We ran HSE06 on an isolated sheet of SnGeTeSe and found that its calculated energy gap is 1.4 eV.
We ran PBEsol on the (0001) surface of CoAlO3 (cobalt aluminum oxide) [R-3, rhombohedral] (film thickness 4.3 Å) and found that its calculated energy gap is 0.9 eV.
We ran r2SCAN on the (010) surface of LiNb2O5 (lithium niobium oxide) [Pmmn, orthorhombic] (film thickness 18.2 Å) and found that its calculated energy gap is 0.0 eV.
When a (10-10)-oriented wurtzite ZnS surface [P63mc, hexagonal] (film thickness 9.8 Å) is calculated with HSE06@PBE, the calculated energy gap is 3.5 eV. Experimentally, bulk ZnS (2H, P63mc) has a band gap of 3.91 eV (2 K, gap at Gamma).
We ran r2SCAN on C3Si7 [Imm2, orthorhombic] and found that its calculated energy gap is 0.0 eV.
We ran HSE06@PBE on Li3AlGa2O6 (lithium aluminum gallium oxide) [C2/m, monoclinic] and found that its calculated energy gap is 6.3 eV.
When a (100)-oriented ZrSiO4 surface [I-4m2, tetragonal] (film thickness 5.6 Å) is calculated with PBEsol, the calculated energy gap is 3.2 eV. Measurements on bulk ZrSiO4 (body-centred tetragonal, I41/amd) find a band gap of 6.5 eV (approximate).
When Ta2NbSi6 (tantalum niobium silicide) [C222, orthorhombic] is calculated with LDA, the calculated energy gap is 0.0 eV.
We ran HSE06@PBE on an isolated sheet of Bi2Sb2SeTe5 [Pm, monoclinic] (1 monolayer) and found that its calculated energy gap is 1.2 eV.
We ran LDA on a (11-20)-oriented Al2PAs surface [R3m, rhombohedral] (film thickness 6.0 Å) and found that its calculated energy gap is 0.3 eV.
We ran PBE0@PBE on B3Sb2As [Imm2] and found that its calculated energy gap is 1.9 eV.
When a slab model of the (100) surface of HfO2 (hafnium oxide) (≈7-Å-thick layer) is calculated with TPSS, the calculated energy gap is 3.8 eV.
When a (010)-oriented LiSbSe2 surface [P21/m, monoclinic] (film thickness 8.6 Å) is calculated with HSE06@PBE, the calculated energy gap is 1.0 eV.
When the (010) surface of Cd4SeTe3 [Cm] (4.6 Å film) is calculated with PBE, the calculated energy gap is 2.1 eV.
When fluorite-type SrF2 is calculated with PBEsol, the calculated energy gap is 6.8 eV.
When HP3-SiS2 is calculated with r2SCAN, the calculated energy gap is 3.6 eV.
When AlGa4PAs4 [I-4m2, tetragonal] is calculated with HSE06, the calculated energy gap is 1.9 eV.
When a (11-20)-oriented In2AsP surface [P3m1, trigonal] (film thickness 6.3 Å) is calculated with r2SCAN, the calculated energy gap is 1.4 eV.
We ran vdW-DF-cx on an isolated sheet of HfTaSe4 (hafnium tantalum selenide) [P2/m, monoclinic] (1 monolayer) and found that its calculated energy gap is 0.0 eV.
When Ag3AsS3 [R3c, rhombohedral] is calculated with HSE06@PBE, the calculated energy gap is 1.7 eV. Measurements on Ag3AsS3 (R3c) find a band gap of 2.0 eV (approximate).
We ran HSE03 on an isolated sheet of Sb2Te3 [Pnma, orthorhombic] (1 monolayer) and found that its calculated energy gap is 1.1 eV. As measured, Sb2Te3 (phase not stated) has a band gap of 0.3 eV (approximate value, p-type).
We ran rev-vdW-DF2 on Au3Cu intermetallic [P4/mmm, tetragonal] and found that its calculated energy gap is 0.0 eV. Experimentally, Au3Cu (ordered L1_2, Pm-3m) has a band gap of 0 eV (metallic, no gap).
We ran HSEsol on AgInI2 (silver indium iodide) [I4/mcm, tetragonal] and found that its calculated energy gap is 0.9 eV.
When CuInF4 (copper indium fluoride) [C2/m, monoclinic] is calculated with PBE+D4, the calculated energy gap is 0.2 eV.